crystal	symmetry	case	method	remark	result	measured
hexagonal WC	P-6m2	-	DFT (r2SCAN)	-	e-ph resistivity at room temperature (I ∥ ab) 12.96 micro-ohm cm; c-axis ρ_e-ph at room temperature 12.60 micro-ohm cm; λ_ep 0.159; mean free path of electrons at room temperature 25.14 nm	resistivity = 20 μΩ cm (δ-WC, hexagonal), resistivity = 19.2 μΩ cm (WC type)
B1 BaS	-	under biaxial strain of +2% in the (001) plane, other dimensions fixed	GLLB-SC	-	hole effective mass (harmonic mean over directions) 0.696 mₑ	-
strontium magnesium antimonide SrMg2Sb2	P-3m1	biaxially strained by -1% in the (0001) plane	PET-OMat-S+D3(BJ) (machine-learned potential)	-	strain energy 1.670 meV/atom; average in-plane stress (tensile positive) -0.917 GPa	-
hafnium molybdenum tungsten carbide HfMoWC2	R3m	-	PBE+rVV10L	doubtful: it includes the strain energy of another functional's geometry	ΔE_f -0.23 eV per atom	-
Li-Ag-Al compound Li2AgAl	F-43m	-	rSCAN	-	calculated energy band gap 0.00 eV	-
tantalum molybdenum carbide TaMoC2	P-3m1	-	DFT (LDA)	without LO-TO splitting	highest phonon wavenumber at q = 0 (without LO–TO splitting) 677 1/cm	-
hafnium titanium tungsten carbide HfTiWC2	R3m	-	DFT (r2SCAN)	-	volume 12.5 Å^3/atom	-
Ti2CGe MAX phase	P63/mmc	+3% biaxial strain in the (0001) plane	DFT (r2SCAN)	-	density of states within about 0.2 eV of the Fermi energy 0.426 states/eV per atom; strain energy 24.03 meV/atom; average in-plane stress (tensile positive) 9.224 GPa	-